First-principles data

- Ba3Ti2VN6 in P4/nmm: DFT (r2SCAN) bulk modulus B0 108 GPa
- Cr5B2 in #65: DFT (r2SCAN) density 6.60 g cm⁻³, decomposition energy (negative if stable) 56 meV/atom, cohesive energy (E_coh) 4.45 eV atom⁻¹, electronic density of states at the Fermi level N(EF) 0.41 per eV per atom
- BiSc2Se5 in C2/m: r²SCAN+rVV10 density 5.63 g cm⁻³, decomposition energy (negative if stable) 77 meV/atom, cohesive energy (E_coh) 4.36 eV atom⁻¹
- Mo3PN4 in #160: r²SCAN+rVV10 density 7.46 g cm⁻³, decomposition energy (negative if stable) 5 meV/atom, electronic density of states at the Fermi level N(EF) 0.18 per eV per atom
- Al2ZnSe4 in #112: DD-r²SCANH with spin-orbit coupling calculated VBM–CBM gap 4.32 eV; vs experiment: Al2ZnSe4 (I-4): band gap = 3.5 eV (single crystal, 298 K)
- Li3N in #191: DFT (r2SCAN) density 1.33 g cm⁻³, decomposition energy (negative if stable) -252 meV/atom, cohesive energy (E_coh) 2.83 eV atom⁻¹; vs experiment: density = 1.27 g/cm³
- InHgSbTe in #160: r²SCAN+rVV10 net spin moment 0.00 μB per atom
- CaB2O4 in #4, (110) face: DFT (r2SCAN) E_surf 0.97 J/m2